Calculations on LiWN2 (P63/mmc) with DFT (r2SCAN) yield a W d-projected density of states at the Fermi level of 0.95 per eV per W atom.